First-principles data

crystal & symmetry & theory & volumetric mass density [g/cm³] & energy above the lowest-energy combination of other phases [meV atom⁻¹] & cohesive energy [eV atom⁻¹] & N(EF) [per eV per atom] \\
\hline
Y₂Co₃Al₉ & Cmcm, #63 & r²SCAN & 4.57 & -5 & 4.44 & 0.41 \\